DFT results

Within RPBE, antimony cluster containing 4 atoms, supported on cobalt(0001) (most stable structure that is 3D or stands on the surface) is found to have a shortest Sb-Sb distance within the cluster of 2.94 Å, a shortest distance to a surface Co atom of 2.51 Å, a net Bader charge on the cluster of 0.23 e, a net Hirshfeld spin moment on the cluster of 0.1 μB and an adhesion energy against the free cluster frozen in this shape (positive if bound) of 3.83 eV.

A defect pair of a substitutional P impurity at the Te site and a H interstitial (P_Te–H_i) in cadmium telluride (CdTe) (charge 0, C3v symmetry, local vibrational mode: the 2nd highest of 4, a bend or wag of H across its bond to P, 2-fold degenerate) was studied in PBEsol at r2SCAN's lattice (remark: the structure may be metastable in r2SCAN), where its harmonic wavenumber (64-site cell, one k-point) equals 514 cm-1.

the product complex of the gas-phase protolysis TaCp(CO)4 + HI → TaI(CO)4 + CpH (singlet) was studied in ωB97X-D3(BJ), where its H-C distance (bond that the reaction forms) equals 1.10 Å and its H-C Mayer bond order (bond that the reaction forms) equals 0.95.

Within harmonic transition-state theory on r2SCAN+rVV10//rev-vdW-DF2, the reaction CH3OH* → CH3* + OH* on Rh(211) precovered with 1.7 acac per nm² (1.78 nm² cell, acac: acetylacetonate) (remark: the same calculation in rev-vdW-DF2 missed its lab check on clean surfaces' barriers; the slab's lower magnetic state isn't used) is found to have a log10 of the forward rate constant in s⁻¹ (200 °C) of -4.0, a log10 of the forward rate constant in s⁻¹ (300 °C) of -1.0, a log10 of the forward rate constant in s⁻¹ (400 °C) of 1.1, a log10 of the backward rate constant in s⁻¹ (300 °C, per site at unit coverages) of -8.9 and a log10 of the reaction probability per collision from the gas (300 °C, if the layer doesn't block it) of -7.5.

Within LDA, perovskite SrZrO3 with 1 Sc for Zr and 1 Nb for Zr in 8 formula units (lowest arrangement found, stress-free, space group P-1, pseudocubic axes a ≤ b ≤ c) (remark: the same calculation in r2SCAN+rVV10 missed its lab check) is found to have a soft-mode frequency along a of 121 cm-1, a soft-mode frequency along b of 155 cm-1, a soft-mode frequency along c of 160 cm-1, a soft-mode share of the ionic permittivity along a of 0.20, a soft-mode share of the ionic permittivity along b of 0.13 and a soft-mode share of the ionic permittivity along c of 0.20.

An O atom (bonded to 2 Ga and 1 Zn; 3.90 Å from the defect) at interstitial H (charge -1; as a hydroxyl; nearest metals Ga at 2.3 Å, Ga at 2.4 Å, Ga at 2.6 Å, Ga at 2.7 Å and Ga at 2.8 Å) in amorphous phase of In-Ga-Zn-O with 1:4:1 cation stoichiometry was studied in HSE06 on r2SCAN geometries (remark: such values missed their lab check; a learned potential made the glass; metals trap two of the electrons, and in HSE06 such forms are almost never as stable as charge +1; includes a lasting rearrangement of the glass), where its quadrupole coupling C_Q of ¹⁷O equals 5.83 MHz.

Within transition-state theory on HSE06-D3(BJ)//r2SCAN+rVV10, the reaction OH* + phenol → OPh* + H2O (surface group's replacement) on α-cristobalite SiO2(101) at a hydroxyl coverage of 4.9 nm⁻² (one OH per silanol Si) (cell area 1.63 nm²) (remark: not checked against measurements) is found to have a log10 of the rate constant of crossing the barrier in s⁻¹ (from the adsorbed state, 400 °C) of 0.9.

A C atom (in C6H6N; bonded to H and 2 C; one of 4 alike) of the adsorbed product of the step aniline → NHPh* + H* (aniline dissociates at a bond to H) on adsorbate-free Cu(111) (1.14 nm⁻² coverage) was studied in PBEsol ΔSCF on r2SCAN+rVV10 geometries (remark: not checked against measurements; the product may have lower forms), where its core-level C 1s binding-energy shift (relative to C bonded to H and 2 C in gaseous aniline, C-C 1.39 to 1.40 Å, after adding the adsorbate-free surface's work function) equals -0.84 eV.

Within HISS, W on Hf's site next to a vacancy of Hf in monoclinic HfO2 (P21/c) (net spin 0 μB at charge -2 and 1 μB at charge -3) is found to have a mass-weighted displacement ΔQ between the charge states (-2/-3) of 1.87 amu^½ Å and a largest displacement of an atom between the charge states (-2/-3) of 0.16 Å.

Within HSE06, Mg on Hf's site next to interstitial H in HfZrO4 (Pc) (polar orthorhombic phase, Hf and Zr in alternate (001) planes, charge 0, spin 1/2, about C1 symmetry, nucleus: Mg with 7 O at 2.06 to 2.36 Å and 1 H at 2.14 Å, part of the defect, 2.1 Å from the atom with the most spin) (remark: this charge is never the stable one) is found to have a quadrupole coupling eQVzz/h of ²⁵Mg of 7.08 MHz, a field-gradient asymmetry η of 0.35, a net spin on the atom (in its Voronoi cell) of -0.005 electrons, a net s spin on the atom (in its PAW sphere) of -0.001 electrons, a net p spin on the atom (in its PAW sphere) of -0.001 electrons and a net d spin on the atom (in its PAW sphere) of -0.001 electrons.

A surface Ga atom (bonded to 3 As, and to C of the adsorbate; 0.3 Å below the adsorbate-free surface's top heavy atom) beside intact adsorbed AlMe3 on bare GaAs(110) (coverage 0.74 per nm²) was studied in r2SCAN ΔSCF on r2SCAN+rVV10 geometries (remark: its lab check passed, but had no case like this), where its core-level Ga 2p3/2 binding-energy shift (relative to the substrate's own line) equals -0.36 eV, its initial-state part of the Ga 2p3/2 shift (relative to the substrate's own line) equals -0.60 eV and its final-state (screening) part of the Ga 2p3/2 shift (relative to the substrate's own line) equals 0.24 eV.

Within harmonic transition-state theory on optB88-vdW//rev-vdW-DF2, the dissociation of adsorbed SiH3CH3 into adsorbed SiH2CH3 and H on the Cl-covered, Si-terminated NbSi2(10-12) surface (9.1 Cl nm⁻²) (supercell area of 1.53 nm²) (remark: the same calculation in rev-vdW-DF2 missed its lab check on clean surfaces' barriers; the layer has a lower arrangement that the search missed; the surface itself rearranges; the layer rearranges into a higher form than its reference, and a lower one may exist; the search may have missed a lower arrangement of the layer; may include a further rebuilding of the surface; the barrier may be far too high, as the top wasn't joined to the reactant; getting through the layer probably has a higher barrier; no saddle, as the path falls straight to the products) is found to have a log10 of the reaction probability per collision from the gas (300 °C, if the layer doesn't block it) of -6.5.

Within HSE06, Pt on Si's site next to interstitial Na in diamond cubic Si (Fd-3m) (in its lowest form at each charge) (remark: the spin is unsure) is found to have a lowest principal value of the elastic dipole (positive if it expands the crystal) (charge 0) of 1.1 eV, a middle principal value of the elastic dipole (positive if it expands the crystal) (charge 0) of 8.0 eV and a highest principal value of the elastic dipole (positive if it expands the crystal) (charge 0) of 14.2 eV.

Within r²SCAN, an Ag interstitial (Ag_i) in hexagonal vanadium aluminum carbide (V2AlC) (P63/mmc, No. 194) (remark: not checked against measurements) is found to have a solution energy (against bulk Ag) of 3.97 eV.

CH3CH2OH(ads) → CH3CHOH(ads) + H(ads) on chd-precovered (1.9 nm⁻²) Ru(0001) (1.59 nm² cell, chd: 1,3-cyclohexadiene) was studied in r2SCAN+rVV10//rev-vdW-DF2 (remark: the same calculation in rev-vdW-DF2 missed its lab check on clean surfaces' barriers; any barrier to entering the layer is left out), where its energy of the transition state relative to the gas-phase reactant equals 0.05 eV.

hydrogen interstitial (H_i) in amorphous In-W oxide with In:W = 5:1 (charge state q = +1, hydroxyl with r(O–In) = 2.17, 2.25 Å, r(O–W) = 2.44 Å and r(H···O) = 1.86 Å to the next O) was studied in r²SCAN (remark: a learned potential made the glass; this method's wavenumbers just missed their lab check), where its harmonic O-H stretch wavenumber equals 3424 cm-1, its O-H bond length equals 0.981 Å and its Bader charge of H equals 0.62 e.